At the r2SCAN meta-GGA level, RbEu(CO3)2 (space group R-3, rhombohedral) shows an E_form of -2.1 eV/atom.